DFT results

CrCo<sub>3</sub> (space group I4/mmm) by SevenNet-0 (machine-learned potential) → incompressibility 176 GPa
CoRhAs2 (space group P21/m) by r2SCAN → elastic Debye temperature θ<sub>D</sub> 400.4 K
PdPt4Ni3 (space group I4/mmm) by MACE-MPA-0 (machine-learned potential) → incompressibility 216 GPa
GdAsO4 (space group I41/a) by HSE06 → enthalpy of formation -2.44 eV per atom
Ge<sub>5</sub>Si<sub>4</sub>C (space group Imm2), at 10 GPa by PBEsol → volume per atom 17.4 Å^3/atom
Ni<sub>3</sub>Pb<sub>4</sub> (space group R-3m) by PBEsol → volume per atom 20.1 Å^3/atom
La<sub>6</sub>GePb<sub>2</sub> (space group Amm2), in the unit cell of La<sub>6</sub>GeSb<sub>2</sub> by HSE06 → density of electronic states g(E) within roughly 0.2 eV on either side of the Fermi level 0.644 states/eV per atom
CsTiSe<sub>2</sub> (space group C2/c), (100)-plane biaxial strain: -3% by HSE06 → a 8.103 Å, lattice parameter b 12.64 Å, cell length c 5.903 Å, theoretical density 3.990 g/cm3, average nearest-neighbor distance 2.769 Å, minimum first-shell distance around Cs 3.743 Å
Mg<sub>2</sub>LaZnAs<sub>3</sub> (space group P6<sub>3</sub>/mmc), in the unit cell of Mg<sub>2</sub>LaZnP<sub>3</sub> by r2SCAN → hole effective mass (harmonic mean over directions) 0.229 m_e
In<sub>4</sub>Al<sub>3</sub>P<sub>4</sub>As<sub>3</sub> (space group R3m), at 1 GPa by r2SCAN → hole effective mass (harmonic mean over directions) 0.284 m_e
NbRh<sub>8</sub> (space group I4/mmm) by PET-OMat-S (machine-learned potential) → lowest zone-center optical phonon frequency (negative if imaginary) 128.6 cm⁻¹
AlBrF (space group P-1) by GW (G0W0 from PBEsol) → computed energy band gap 5.04 eV
C2F6Se (space group P21/m), at 1.5 GPa by r²SCAN+D3(BJ) (remark: doubtful: two programs disagree under rev-vdW-DF2) → volume per atom 12.6 Å^3/atom
zinc-blende CdS (space group F-43m) by HSE03 → CBM effective mass 0.16 m_e [expt.: CdS (phase not stated): electron mass = 0.21 m_e (averaged effective mass)]
bcc Ag, at 7.5 GPa by LDA → density of electronic states g(E) within roughly 0.2 eV on either side of the Fermi level 0.259 states/eV per atom, mean magnitude of the group velocity on the Fermi surface 14.28 10⁵ m/s
Sn<sub>2</sub>ZrPbO<sub>6</sub> (space group P4mm) by HSE06 → computed energy band gap 2.74 eV
Cs<sub>2</sub>Mg<sub>2</sub>KTlTe<sub>4</sub> (space group Cm), under +3% shear between [100] and [010] by PBEsol → hole effective mass (harmonic mean over directions) 0.673 m_e, E<sub>strained</sub> − E<sub>unstrained</sub> 1.368 meV per atom, shear stress τ 0.361 GPa
BaCdCu<sub>4</sub>O<sub>6</sub> (space group Pmm2) by r2SCAN → volume per atom 13.4 Å^3/atom
Ge<sub>5</sub>C (space group Fmmm) by r2SCAN → enthalpy of formation 0.58 eV per atom
Cs<sub>2</sub>AgGeBr<sub>5</sub>Cl (space group I4mm) by r2SCAN → theoretical density 4.632 g/cm3, average nearest-neighbor distance 2.863 Å, a 7.695 Å, cell length c 10.67 Å, mean distance d<sub>avg</sub> of the 6 nearest atoms from the Ge site 2.634 Å
MoAu<sub>4</sub> (space group I4/mmm) by HSE06 → enthalpy of formation 0.16 eV per atom
Mg<sub>4</sub>Ge<sub>3</sub>Se<sub>5</sub>Te<sub>2</sub> (space group R3m), (0001)-plane biaxial strain: -3% by HSE06 → a 3.887 Å, cell length c 69.97 Å, theoretical density 5.253 g/cm3, average nearest-neighbor distance 2.768 Å, minimum first-shell distance around Se 2.730 Å, distance from Se to its farthest first-shell neighbor 2.805 Å
CaY2O4 (space group Fd-3m) by CAM-B3LYP → computed energy band gap 8.92 eV
Mo<sub>2</sub>Co<sub>3</sub>Si<sub>4</sub> (space group Imm2), (001)-plane biaxial strain: +2.4% by r2SCAN → distance from Mo to its farthest first-shell neighbor 2.408 Å, relative change in the (001) interplanar spacing -1.900 %
NbNi<sub>7</sub> (space group Fm-3m) by PET-OMat-S (machine-learned potential) → incompressibility 195 GPa
BeMg<sub>3</sub>S<sub>2</sub>Se<sub>2</sub> (space group R3m) by PET-MAD-S 1.6+D3(BJ) (machine-learned potential) → volume per atom 21.9 Å^3/atom
cubic Laves phase TaCr<sub>2</sub> by PBEsol → Hill-averaged Poisson ratio 0.352, longitudinal wave velocity of the polycrystalline aggregate 5.660 km/s, transverse elastic wave velocity in the polycrystal 2.703 km/s, elastic Debye temperature θ<sub>D</sub> 380.7 K
Na<sub>2</sub>Se (space group Pn-3m) by LDA+SOC → hole effective mass (harmonic mean over directions) 0.914 m_e
NaMg2InSe4 (space group Aem2) by PBEsol → volume per atom 28.1 Å^3/atom
PdNi7 (space group P-6m2) by EAM (force field) → shear modulus (VRH average) 65.72 GPa, isotropic Young's modulus in the Voigt–Reuss–Hill (VRH) scheme 173.3 GPa, C<sub>11</sub> 280.6 GPa, C<sub>12</sub> 136.8 GPa, C<sub>13</sub> 86.35 GPa, C<sub>33</sub> 258.5 GPa
K2NiH4 (space group I4/mmm), on the lattice of Rb2NiH4 by PET-OMat-S (machine-learned potential) → shear modulus (VRH average) 5.52 GPa, isotropic Young's modulus in the Voigt–Reuss–Hill (VRH) scheme 13.61 GPa, C<sub>11</sub> 18.09 GPa, C<sub>12</sub> 5.83 GPa, C<sub>13</sub> 0.96 GPa, C<sub>33</sub> 24.92 GPa
RuAl<sub>4</sub>Ni<sub>5</sub> (space group P3m1) by PBEsol → net magnetic moment μ 0.19 μB per atom